We ran r2SCAN+rVV10 on Bi2CdS4 (Fd-3m) and found that its ρ_calc is 5.87 g cm⁻³, its decomposition energy ΔEd (compound minus competing phases) is 42 meV/atom and its atomization energy per atom is 3.18 eV/atom.